Simulation summary

At the PBEsol level, Sn ad-cluster of 4 atoms on Ru(0001) (minimum-energy configuration found, non-reacted with the surface) (remark: the same calculation in r2SCAN+rVV10 missed its lab check) shows a per-atom dissociation energy of the supported cluster into isolated adatoms of 0.19 eV, an E_(N−1) + E_1 − E_N (adsorbed clusters and isolated adatom) of 0.24 eV and an energy to split into supported clusters of 2 and 2 atoms of 0.38 eV.
At the PBEsol level, Si-doped polar orthorhombic Hf0.5Zr0.5O2 (Pca2₁) with Si on 6.25% of cation sites (epitaxial constraint: polar phase (111), biaxial strain -1%, orientation of lowest energy for this phase, 1 SQS, Hf15Zr15Si2O64) (remark: not checked against measurements) shows an energy difference from the polar Pca2_1 film, E − E_film(Pca2_1) of 0.0 meV per formula unit.
At the r2SCAN-D4/SMD//B3LYP-D4 with no outer waters level, the aqueous conversion of [Hf(H2O)8]⁴⁺ (square antiprismatic, singlet) to [Hf(H2O)9]⁴⁺ (tricapped trigonal prismatic, singlet) (balanced by liquid water) (remark: not checked against measurements) shows a standard Gibbs free energy change at 25 °C of 23.8 kJ mol⁻¹.
According to PBE0-D3(BJ), gaseous AlMe2Cl(NH2Me) has a permanent dipole moment of 5.67 D, an orbital energy of the HOMO of -7.11 eV, a calculated HOMO–LUMO gap of 6.35 eV, a zero-point vibrational energy (ZPVE) of 369.8 kJ mol⁻¹, a S°(298 K) of 427 J/(mol K) and a harmonic wavenumber of the most intense infrared absorption of 734 cm⁻¹.
At the r2SCAN on PBEsol geometries level, W-site Y impurity at the edge dislocation (b = 1/2⟨111⟩) in W (Im-3m, cubic) (b = 1/2⟨111⟩, ξ ∥ ⟨112⟩, (110) glide plane, defect repeated periodically every 7.7 Å along the line) (remark: this method missed its lab check) shows a defect–dislocation binding energy, positive for attraction of 2.48 eV.
At the RPBE level, an adsorbed silicon atom on the Si-terminated surface of (10-11)-oriented C40 VSi2 (top atoms rearranged into the most stable geometry found in the bulk-terminated surface cell) (remark: not checked against measurements; uses lower magnetic states in which it wasn't relaxed; this form of the face wouldn't be stable in equilibrium) shows an E_f,eff (300 °C, stoichiometric bulk reference) of 0.10 eV.
At the r2SCAN level, an O atom (bonded to 3 In and 1 Ga; 3.22 Å from the defect) at interstitial H (charge -1; as a hydroxyl; nearest metals In at 2.3 Å, Zn at 2.4 Å, In at 2.5 Å, Zn at 2.5 Å and In at 2.7 Å) in amorphous InGaZnO_x (In/Ga/Zn molar ratio 4/1/1) (remark: such values missed their lab check; a learned potential made the glass; it may ionize in a larger cell; metals trap two of the electrons, and in HSE06 such forms are almost never as stable as charge +1) shows a C_Q (e²qQ/h) of ¹⁷O of 3.03 MHz and an EFG asymmetry parameter η of 0.32.
At the CCSD(T)//ωB97X-D3(BJ) level, the gas-phase dissociation (SiF3)2O → SiF3OSiF2 + F (parent molecule: hexafluorodisiloxane) (remark: not checked against measurements) shows a BDE(0 K) of 7.10 eV.